| Crystal | Symmetry | Theory | Remark | Result |
|---|---|---|---|---|
| Ti2AlN(0001) (P63/mmc) on top of SiGe(110) (F-43m) | - | r²SCAN+rVV10 | this method failed a lab check: work of separation | work of separation W_sep 3.84 J/m2 |
| Mo3Ga(110) (Pm-3n) on top of AlF3(11-20) (R-3c), lattice match 3 | - | r²SCAN+rVV10 | this method failed a lab check: work of separation | work of separation W_sep 0.860 J/m2 |
| PdS2/In2Se3-up van der Waals heterostructure | - | HSE06 with r²SCAN's spin-orbit shift | - | theoretical band gap of In2Se3-up 1.50 eV; theoretical band gap of PdS2 2.21 eV |
| Pnma PtSi(101) on Pm-3m LaAlO3(110) | - | r²SCAN+rVV10 with HSE06 band edges | this method failed a lab check: a barrier's change between two metals on one substrate | Schottky barrier height for electrons 1.20 eV; Schottky barrier height for holes 3.67 eV |
| orthorhombic Bi2SeS2 | Pnma | r²SCAN+D4 | - | compression modulus 28 GPa |
| ZnO(10-10) (P63mc) on top of Ca2Pt3O8(0001) (R-3m) | - | r²SCAN+rVV10 | - | work of separation W_sep 1.45 J/m2; shortest interfacial contact distance 2.21 Å; interface dipole potential step ΔV 2.90 eV |
| P63/mmc GaSe(0001) on R-3c Al2O3(0001) | - | r²SCAN+rVV10 with HSE06 band edges | - | valence band step from Al2O3 to GaSe 1.81 eV; conduction band step from Al2O3 to GaSe -4.60 eV |
| Ba0.5Pb0.5TiO3/KTa0.25Nb0.75O3 on Ba0.5Pb0.5Zr0.5Ge0.5O3(001) | - | a dielectric-dependent hybrid + SOC | - | valence band step from KTa0.25Nb0.75O3 to Ba0.5Pb0.5TiO3 0.677 eV; theoretical band gap of Ba0.5Pb0.5TiO3 2.62 eV; theoretical band gap of KTa0.25Nb0.75O3 2.96 eV |